We ran r2SCAN on Sr2AgIn3 [Cm] and found that its ΔH_f is -0.53 eV/atom.

When the (110) facet of Ag2NiF4 [Pbam] is calculated with r2SCAN, the E_surf is 0.61 J/m².

When IrCd7Zn8Sn16Sb32 [P-4] is calculated with r²SCAN+rVV10, the atomic volume is 32.4 Å³/atom.

When GaCrTeO6 [P42nm] is calculated with r²SCAN+rVV10, the ΔH_f is -1.86 eV/atom.

When the (102) facet of Ag2MgGeO4 [I-4] is calculated with r²SCAN+rVV10, the ionisation energy I at the semilocal level is 6.32 eV and the electron affinity (semilocal DFT) is 5.56 eV.

When Mg4Pd5Sb4 [R3m] is calculated with r²SCAN+rVV10, the calculated density is 7.33 g/cm3, the signed distance to the hull of all other phases (positive above) is 8 meV atom⁻¹, the crystal binding energy relative to isolated atoms is 3.76 eV/atom and the electronic density of states at the Fermi level N(E_F) is 0.35 per eV per atom.

When Cd-site Rb (Rb_Cd) in MgCdSi2As4 [I-4] is calculated with r²SCAN, against HSE06's band edges, the donor transition level below the conduction band minimum is 1.35 eV, the acceptor transition level relative to the valence band maximum is 0.64 eV, the deepest defect level measured from the nearest band edge is 0.64 eV, the defect luminescence band maximum is 0.99 eV and the defect capture barrier E_b (classical) is 0.96 eV.

We ran r²SCANh on Hg7Zn24SnS32 [Cm] and found that its atomic volume is 21.1 Å³/atom.

When YPO4 [P21/c] is calculated with r2SCAN, the calculated density is 4.49 g/cm3, the signed distance to the hull of all other phases (positive above) is 37 meV atom⁻¹ and the crystal binding energy relative to isolated atoms is 6.39 eV/atom. In the lab, YPO4 (xenotime (zircon type), I41/amd) shows a density of 4.307 g/cm³ (299 K, X-ray diffraction).

When the (101) surface of Hg2Cd3SeS4 [I-4m2] is calculated with r²SCAN+rVV10, the E_surf is 0.53 J/m².

When NiNb2O6 [Pbcn] is calculated with r²SCAN+U, the compression modulus is 166 GPa.

When Ag18MnN6Se5O18 [P1] is calculated with r2SCAN, the calculated density is 6.50 g/cm3, the signed distance to the hull of all other phases (positive above) is 347 meV atom⁻¹ and the crystal binding energy relative to isolated atoms is 3.21 eV/atom.

We ran r²SCAN+U+rVV10 on CaMo2O4 [Fd-3m] and found that its calculated direct gap E_g^dir is 3.13 eV.

We ran the study of a defect in HSE06 (with r²SCAN+rVV10's lattice and size correction) on S-site Cl (Cl_S) in alpha-GeS and found that its depth of the defect donor level from the conduction band edge (HSE06 hybrid functional) is 0.26 eV, its E_A − E_VBM of the defect (HSE06) is 1.43 eV and its HSE06 energy separation between the deepest defect level and the nearest band edge is 0.26 eV.

When Zr3In2Al [P4/mmm] is calculated with r²SCAN+rVV10, the calculated density is 7.05 g/cm3, the signed distance to the hull of all other phases (positive above) is 19 meV atom⁻¹, the crystal binding energy relative to isolated atoms is 4.96 eV/atom and the electronic density of states at the Fermi level N(E_F) is 0.61 per eV per atom.

When Ba2NiScPO3 [P4/nmm] is calculated with r2SCAN, the shear modulus G is 48 GPa and the E-modulus is 123 GPa.

We ran r2SCAN on Ni3Ir [Pnma] and found that its max. atomic moment is 0.91 Bohr magnetons, its μ_0M is 0.67 T, its Fermi-level spin polarization magnitude is 53 % and its min(E_non-FM) − E_FM is 43 meV per magnetic atom.

When the (100) surface of ScAl3N4 [Amm2] is calculated with HSE06, as a correction to r²SCAN+rVV10, the ionisation potential at the HSE06 level is 5.79 eV and the electron affinity (EA) from the HSE06 hybrid functional is 1.67 eV.

When Nb36ZnGa17C18 [P-6m2] is calculated with r2SCAN, the calculated density is 7.68 g/cm3, the signed distance to the hull of all other phases (positive above) is 2 meV atom⁻¹, the crystal binding energy relative to isolated atoms is 6.41 eV/atom and the electronic density of states at the Fermi level N(E_F) is 0.44 per eV per atom.

We ran r²SCAN+rVV10 on the (011) facet of Ca2GaSnN [P21/m] and found that its E_surf is 0.77 J/m².

When Ni7GeO16 [P-3m1] is calculated with r²SCAN+U+rVV10, the shear modulus G is 54 GPa and the E-modulus is 134 GPa.

We ran HSE06 on Cu5O2(AsO4)2 [P-1] and found that its atomic volume is 11.9 Å³/atom.

When Dy2Cu12Ga5 [R-3m] is calculated with r2SCAN, the shear modulus G is 51 GPa and the E-modulus is 135 GPa.

When Cs4InI5 [R-3m] is calculated with r²SCAN+rVV10, the net magnetic moment μ is 0.00 μ_B/atom.

When Lu3Tl [P63/mmc] is calculated with r2SCAN, the ΔH_f is -0.18 eV/atom.

When Ti6NbRh5 [Immm] (compare: mixture) is calculated with LDA against the same mixture relaxed again, the ΔE_LDA vs. competing-phase mixture is -36 meV atom⁻¹.

We ran r2SCAN on MgPt4Cu [Cmmm] and found that its calculated density is 16.37 g/cm3, its signed distance to the hull of all other phases (positive above) is 86 meV atom⁻¹, its crystal binding energy relative to isolated atoms is 5.11 eV/atom and its electronic density of states at the Fermi level N(E_F) is 0.59 per eV per atom.

We ran RPBE on the (111) facet of Hf2CuGa3 [Cm] and found that its ΔE_ads of undissociated N2 at the RPBE level is -0.48 eV.

When Ni15CoSi8O32 [C2/m] is calculated with r²SCAN+U, the compression modulus is 224 GPa.

We ran r²SCAN+rVV10 on BiSiTe3 [P-31m] and found that its lowest energy change on exchanging the positions of two dissimilar atoms is 1.68 eV.

We ran r2SCAN on interstitial Fe in MgAl6O10 [Cm] and found that its relaxation volume of one Fe interstitial is 13.3 Å3 and its total magnetic moment of the cell with one extra Fe atom relative to the pristine cell is 3.01 Bohr magnetons.

When Ca2YSbO6 [R-3] is calculated with r2SCAN, the atomic volume is 13.4 Å³/atom.